Calculated properties

| Compound | Case | Method | Mean bond length of Li (inside a domain) [Å] | Mean bond length of Nb (inside a domain) [Å] | Mean bond length of Li (at the wall) [Å] | Mean bond length of Nb (at the wall) [Å] | Mean bond length of Li (at the moving wall's transition state) [Å] | Mean bond length of Nb (at the moving wall's transition state) [Å] |
|---|---|---|---|---|---|---|---|---|
| (11-20) 180° domain boundary of R3c LiNbO₃ | the Y wall, at -3% biaxial strain across the polar axis | r2SCAN+rVV10 | 2.073 | 1.995 | 2.080 | 1.983 | 2.043 | 1.982 |